First-principles data

## 2H-molybdenum diselenide (space group P6₃/mmc), phosphorus incorporated on the selenium sublattice, Δμ_i = 0 for all elements, relative to the elemental phases
HSE results
remark: not checked against measurements
formation energy with the Fermi level at midgap: 0.91 eV
lowest-formation-energy charge state at midgap: -1 e
defect formation energy at the valence band maximum (q = 0): 1.36 eV
defect formation energy at the valence band maximum (q = -1): 1.62 eV

## boron carbide (B₄C) (space group Cm), interstitial titanium atom, Δμ_i = 0 for all elements, relative to the elemental phases
HSE results
remark: a lower state may be missing; a hybrid suits this metal reservoir poorly; not checked against measurements
formation energy with the Fermi level at midgap: 4.59 eV
lowest-formation-energy charge state at midgap: 1 e
defect formation energy at the valence band maximum (q = +4): 0.87 eV
defect formation energy at the valence band maximum (q = +3): 0.93 eV
defect formation energy at the valence band maximum (q = +2): 1.41 eV
defect formation energy at the valence band maximum (q = +1): 2.70 eV

## Al₇BN₈ (space group Cm), tin incorporated on the boron sublattice, atomically ordered alloy, each species in equilibrium with its pure elemental phase
HSE results
remark: not checked against measurements
formation energy with the Fermi level at midgap: 1.25 eV
lowest-formation-energy charge state at midgap: 1 e
defect formation energy at the valence band maximum (q = +1): -1.28 eV
defect formation energy at the valence band maximum (q = -1): 6.25 eV

## tetragonal BTO (space group P4mm), interstitial fluorine atom, Δμ_i = 0 for all elements, relative to the elemental phases
rev-vdW-DF2 with HSE06 band edges results
remark: the perfect host is probably unstable at 0 K; a lower state may be missing; not checked against measurements
formation energy with the Fermi level at midgap: -0.52 eV
lowest-formation-energy charge state at midgap: 1 e

## B-tantala (space group C2/c), chlorine incorporated on the oxygen sublattice, Wyckoff site 4e with 2 Ta neighbors at an average distance of 1.91 Å, chemical potentials set to those of the pure elements
HSE results
remark: not checked against measurements
formation energy with the Fermi level at midgap: 1.96 eV
lowest-formation-energy charge state at midgap: 1 e
defect formation energy at the valence band maximum (q = +1): -0.42 eV
defect formation energy at the valence band maximum (q = 0): 4.12 eV

## CuAu-ordered GaAlAs2 (space group P-4m2), C on Ga's site, an ordered alloy, with the pure elements as reservoirs
HSE results
remark: not checked against measurements
formation energy with the Fermi level at midgap: 5.01 eV
lowest-formation-energy charge state at midgap: 1 e
defect formation energy at the valence band maximum (q = +1): 4.09 eV
defect formation energy at the valence band maximum (q = 0): 5.36 eV
defect formation energy at the valence band maximum (q = -1): 6.90 eV

## m-zirconium dioxide, interstitial sodium atom, Δμ_i = 0 for all elements, relative to the elemental phases
HSE results
remark: a lower state may be missing; not checked against measurements
formation energy with the Fermi level at midgap: 0.84 eV
lowest-formation-energy charge state at midgap: 1 e
defect formation energy at the valence band maximum (q = +1): -1.79 eV
defect formation energy at the valence band maximum (q = 0): 3.23 eV

## aluminum nitride (AlN), antimony incorporated on the aluminum sublattice, Δμ_i = 0 for all elements, relative to the elemental phases
r²SCAN with HSE06 band edges results
remark: an unsure finite-size correction; not checked against measurements
formation energy with the Fermi level at midgap: 6.54 eV
lowest-formation-energy charge state at midgap: 2 e

## zinc-blende boron phosphide, silicon incorporated on the boron sublattice, Δμ_i = 0 for all elements, relative to the elemental phases
r²SCAN with HSE06 band edges results
remark: not checked against measurements
formation energy with the Fermi level at midgap: 2.02 eV
lowest-formation-energy charge state at midgap: 1 e

## indium gallium zinc oxide (ZnInGaO₄) (space group R3m), interstitial gold atom, Δμ_i = 0 for all elements, relative to the elemental phases
rev-vdW-DF2 with HSE06 band edges results
remark: a lower state may be missing; not checked against measurements
formation energy with the Fermi level at midgap: 3.16 eV
lowest-formation-energy charge state at midgap: 1 e

## 4H-silicon carbide, rhenium incorporated on the silicon sublattice, Wyckoff site 2b, CN = 4 (C), d_avg = 1.89 Å, elemental reservoirs
HSE results
remark: a hybrid suits this metal reservoir poorly; not checked against measurements
formation energy with the Fermi level at midgap: 4.62 eV
lowest-formation-energy charge state at midgap: 1 e
defect formation energy at the valence band maximum (q = +2): 2.81 eV
defect formation energy at the valence band maximum (q = +1): 3.05 eV
defect formation energy at the valence band maximum (q = 0): 4.98 eV
defect formation energy at the valence band maximum (q = -1): 7.59 eV

## germanium (Ge), interstitial nitrogen atom, Δμ_i = 0 for all elements, relative to the elemental phases
rev-vdW-DF2 with HSE06 band edges results
remark: an unsure finite-size correction; a lower state may be missing; not checked against measurements
formation energy with the Fermi level at midgap: 2.55 eV
lowest-formation-energy charge state at midgap: -1 e

## In₄AsP₃ (space group P4̄3m), interstitial boron atom, atomically ordered alloy, each species in equilibrium with its pure elemental phase
HSE results
remark: a lower state may be missing; not checked against measurements
formation energy with the Fermi level at midgap: 3.25 eV
lowest-formation-energy charge state at midgap: 1 e
defect formation energy at the valence band maximum (q = +3): 2.17 eV
defect formation energy at the valence band maximum (q = +1): 2.68 eV

## monoclinic arsenic selenide (space group P2₁/c), interstitial ruthenium atom, Δμ_i = 0 for all elements, relative to the elemental phases
rev-vdW-DF2 with HSE06 band edges results
remark: a lower state may be missing; not checked against measurements
formation energy with the Fermi level at midgap: 1.03 eV
lowest-formation-energy charge state at midgap: 1 e

## rutile TiO2 (space group P42/mnm), interstitial Ar, with the pure elements as reservoirs
rev-vdW-DF2 with HSE06 band edges results
remark: a lower state may be missing; not checked against measurements
formation energy with the Fermi level at midgap: 6.23 eV
lowest-formation-energy charge state at midgap: 0.00 e

## ferroelectric LiNbO3 (space group R3c), interstitial Mo, with the pure elements as reservoirs
HSE results
remark: a lower state may be missing; an unsure finite-size correction; the guest may have taken a host atom's site; a hybrid suits this metal reservoir poorly; not checked against measurements
formation energy with the Fermi level at midgap: -2.25 eV
lowest-formation-energy charge state at midgap: 6 e
defect formation energy at the valence band maximum (q = +6): -17.94 eV